First-principles data

r²SCAN predicts that Mg₂SiAl₂ (space group No. 10) has an electronic density of states near the Fermi level (within about 0.4 eV) of 0.354 states/eV per atom.
PBEsol gives Co₂FeGa (space group No. 225) an electronic density of states near the Fermi level (within about 0.4 eV) of 0.510 states/eV per atom, a near-EF spin polarization of -14.19 %, a largest local magnetic moment (spin contribution) of 2.721 μ_B, a magnetocrystalline anisotropy energy (positive for an easy axis) of 0.000 meV/atom, a volumetric magnetocrystalline anisotropy Kmc (positive for easy axis, negative for easy plane) of 0.000 MJ/m³ and an element-resolved orbital moment for the most magnetic element of 0.051 μ_B.
M11-L gives NbPtSe₃Te (space group No. 156) an electronic density of states near the Fermi level (within about 0.4 eV) of 0.373 states/eV per atom.
r²SCAN gives Sc₂Ir₄SnGe (space group No. 123) (1 + 1 superlattice) an electronic density of states near the Fermi level (within about 0.4 eV) of 0.235 states/eV per atom.
LDA predicts that NbFeCo4 (space group F-43m) has an electronic density of states near the Fermi level (within about 0.4 eV) of 1.355 states/eV per atom, a near-EF spin polarization of -49.94 % and a largest local magnetic moment (spin contribution) of 2.500 μ_B.
LDA gives SrNiRuGe₂ (space group No. 119) an electronic density of states near the Fermi level (within about 0.4 eV) of 0.461 states/eV per atom.
PBEsol gives HfNiGe (space group P-6m2) an electronic density of states near the Fermi level (within about 0.4 eV) of 0.496 states/eV per atom.
r²SCAN+SOC predicts that TaNbFe₄Pt₂ (space group No. 123) (1 + 1 superlattice) has an electronic density of states near the Fermi level (within about 0.4 eV) of 0.551 states/eV per atom, a largest local magnetic moment (spin contribution) of 2.038 μ_B and a largest magnitude of the atomic orbital moment μL of 0.045 μ_B.
OFR2 gives 1T-niobium(IV) sulfide an electronic density of states near the Fermi level (within about 0.4 eV) of 0.534 states/eV per atom.
optB88-vdW predicts that InAlNAs (space group No. 156) has an electronic density of states near the Fermi level (within about 0.4 eV) of 0.099 states/eV per atom.
r²SCAN predicts that La₂Y₂Mg₂AlGa (space group No. 99) (1 + 1 superlattice) has an electronic density of states near the Fermi level (within about 0.4 eV) of 0.697 states/eV per atom.
MS0 predicts that TiTaCu (space group P4/nmm) has an electronic density of states near the Fermi level (within about 0.4 eV) of 0.874 states/eV per atom.
OFR2 predicts that Th₂CuAgAsPO₂ (space group No. 25) (1 + 1 superlattice) has an electronic density of states near the Fermi level (within about 0.4 eV) of 0.039 states/eV per atom.
HSE06 gives Ni₂Al₃ (space group No. 139) an electronic density of states near the Fermi level (within about 0.4 eV) of 0.196 states/eV per atom.
WC predicts that Ti2SnP (space group P63/mmc) has an electronic density of states near the Fermi level (within about 0.4 eV) of 0.729 states/eV per atom.
r²SCAN gives BaSrZr2As4 (space group P-6m2) (1 + 1 superlattice) an electronic density of states near the Fermi level (within about 0.4 eV) of 0.169 states/eV per atom.